1. K2MnF4 (space group I4/mmm): HSE06 maximum local spin moment 4.216 μB [expt.: ordered moment = 4.54 μB (K2NiF4 type, single crystal, for Mn, 4.2 K, neutron scattering)]
2. orthorhombic NiFe2 (space group Cmme): PBEsol enthalpy of formation 0.02 eV per atom
3. MgHf2O5 (space group Cmcm), on the lattice of MgTi2O5: PBE (remark: doubtful) hole effective mass (harmonic mean over directions) 1.348 m_e
4. tetragonal AuMnSb (space group P4/nmm), in the LiAuSb lattice: LDA (remark: doubtful) Fermi-level density of states 0.829 states/eV per atom